Calculated properties

Within DFT-HSE06, Rh on Zr's site in monoclinic ZrO2 (space group P21/c) (charge -2, spin 1/2, about C1 symmetry, nucleus: Zr with 7 O at 1.98 to 2.27 Å, 3.26 Å from the atom with the most spin) (remark: hardly checked against measurements for such a metal; this charge is never the stable one; the isotropic part is numerically unsure by about 3 MHz; the isotropic part lacks core polarization) is found to have an isotropic component of the ⁹¹Zr hyperfine tensor of 2.14 MHz.